Simulation summary

InP, Na-for-In substitution, 1 in 16 by r2SCAN-L (remark: doubtful: the moment doesn't fit the electron count, so bands are partly filled on this k-mesh) → net spin magnetization integrated over the cell 0.889 Bohr magnetons, maximum local spin moment 0.074 Bohr magnetons
CdS6Zn5 (space group R3), neutral H interstitial, 24-atom cell by r2SCAN+rVV10 → net spin magnetization integrated over the cell 1 Bohr magnetons, maximum local spin moment 0.170 Bohr magnetons
MoO6Y3 (space group R-3), Nb-for-Mo substitution (site 2 of 2), 1 in 4 by r²SCAN → net spin magnetization integrated over the cell 11 Bohr magnetons, maximum local spin moment 1.986 Bohr magnetons
Mg3Se2Te (space group Cc), Sb-for-Se substitution (site 1 of 2), 1 in 16 by LDA+SOC → net spin magnetization integrated over the cell 0.940 Bohr magnetons, maximum local spin moment 0.208 Bohr magnetons, largest magnitude of the atomic orbital moment μ_L 0.079 Bohr magnetons
Ge5Si7 (space group Pmm2), Co substituting for Si (site 3 of 7), 1 in 28 by r²SCAN → net spin magnetization integrated over the cell 1 Bohr magnetons, maximum local spin moment 1.356 Bohr magnetons
AlAs2B (space group P-4m2), C-for-B substitution, 1 in 8 by LDA (remark: doubtful) → net spin magnetization integrated over the cell 0.087 Bohr magnetons, maximum local spin moment 0.020 Bohr magnetons
MgMoO4 (space group Cmcm), N-for-O substitution (3-fold site), 1 in 24 by GGA-PBEsol → net spin magnetization integrated over the cell 1 Bohr magnetons, maximum local spin moment 0.580 Bohr magnetons
stannite-type Ag2S4SnZn, vanadium-for-Sn substitution, 1 in 4 by r2SCAN+rVV10 → net spin magnetization integrated over the cell 1 Bohr magnetons, maximum local spin moment 1.072 Bohr magnetons
BeF4Sr (space group P2_1/c), Cu-for-Be substitution, 1 in 8 by TASK → net spin magnetization integrated over the cell 0.996 Bohr magnetons, maximum local spin moment 0.772 Bohr magnetons
chalcopyrite-type Sb2SnZn, Mn-for-Sn substitution, 25% Mn by PBEsol+SOC (remark: doubtful: the moment doesn't fit the electron count, so bands are partly filled on this k-mesh) → net spin magnetization integrated over the cell 3.618 Bohr magnetons, maximum local spin moment 3.739 Bohr magnetons, largest magnitude of the atomic orbital moment μ_L 0.032 Bohr magnetons
Ba2H3I (space group P-3m1), neutral vacant I site, 24-atom cell by optB88-vdW (remark: doubtful) → net spin magnetization integrated over the cell 0.333 Bohr magnetons, maximum local spin moment 0.047 Bohr magnetons
InNbO4 (space group Pnc2), neutral native Nb interstitial, 24-atom cell by HLE16 → net spin magnetization integrated over the cell 1 Bohr magnetons, maximum local spin moment 0.577 Bohr magnetons